First-principles data

Compound  Space group  Case  Functional  Remark  Result
Pt8Cu  I4/mmm  -  MS1  -  density of states within about 0.4 eV of the Fermi level 1.237 states/eV per atom
Mg5PdZn2  Fmmm, orthorhombic  -  PBEsol  -  density of states within about 0.4 eV of the Fermi level 0.325 states/eV per atom
TaSi3C4  Amm2  -  GFN1-xTB (tight binding)  -  density of states within about 0.4 eV of the Fermi level 0.389 states/eV per atom
Y3Ga  Cmmm, orthorhombic  -  HSE06  -  density of states within about 0.4 eV of the Fermi level 0.866 states/eV per atom; shear modulus (Hill average) 30.30 GPa; Young's modulus (Hill average) 75.61 GPa; Poisson's ratio (Hill average) 0.248; longitudinal speed of sound in a polycrystal 4.297 km/s; transverse speed of sound in a polycrystal 2.488 km/s
Ba2NiP  R3m, rhombohedral  substitutional Sr impurity at the Ba site (SrBa) (site 2 of 2), 1 out of 14  N12  -  density of states within about 0.4 eV of the Fermi level 0.645 states/eV per atom
TiRu5Si4  P4/mmm, tetragonal  -  PBEsol  -  density of states within about 0.4 eV of the Fermi level 0.255 states/eV per atom
Au3Ag  Cmmm, orthorhombic  -  r²SCAN+SOC  doubtful  density of states within about 0.4 eV of the Fermi level 0.268 states/eV per atom
MgZr2Al  P4/mmm, tetragonal  -  LDA  -  density of states within about 0.4 eV of the Fermi level 0.737 states/eV per atom
Fe2CoNi4  R3m, rhombohedral  -  AM05  -  density of states within about 0.4 eV of the Fermi level 1.274 states/eV per atom; spin polarisation near the Fermi level -45.62 %; largest spin moment on one atom 2.383 μB
MgScIrPt  P4mm, tetragonal  -  SCAN  -  density of states within about 0.4 eV of the Fermi level 0.228 states/eV per atom
W2Ru5Ir  I4/mmm, tetragonal  neutral Ru-on-W antisite defect (RuW), cell size N_atoms = 32  r2SCAN  -  density of states within about 0.4 eV of the Fermi level 0.814 states/eV per atom
ZrCoSi  Pnma  Ga substituting for Si, 1 in 8  LDA  -  density of states within about 0.4 eV of the Fermi level 0.724 states/eV per atom
ordered ScGa2.5Al0.5  Pbam, orthorhombic  neutral Sc vacancy defect (VSc), cell size N_atoms = 32  r²SCAN+SOC  -  density of states within about 0.4 eV of the Fermi level 0.340 states/eV per atom
Ti2WMoTe8  P-6m2, hexagonal  neutral Te vacancy defect (VTe) (site 1 of 4), cell size N_atoms = 48  r²SCAN+rVV10  -  density of states within about 0.4 eV of the Fermi level 0.281 states/eV per atom
WVS2Se2  P1  neutral Se vacancy (site 2 of 4), 24-atom cell  HSE06+D3(BJ)  -  density of states within about 0.4 eV of the Fermi level 0.280 states/eV per atom
Mg4Au3As  R-3m, rhombohedral  substitutional Ag impurity at the Au site (AgAu) (14-fold site), 1 out of 12  r²SCAN+SOC  -  density of states within about 0.4 eV of the Fermi level 0.264 states/eV per atom